Calculated properties

formula	space group	functional	shear strain at the peak stress [%]	ideal shear strength of the (001) planes along a [GPa]
Pr$_{3}$Ta$_{2}$N$_{6}$	I4/mmm	r2SCAN	20	12.47
Ca$_{3}$Si$_{4}$	P6$_{3}$/m	r2SCAN	22	6.97
tetragonal chromium monoboride	I4$_{1}$/amd	r2SCAN	20	37.4
Cr$_{5}$SiB$_{2}$	I4/mcm	r2SCAN	22	24.3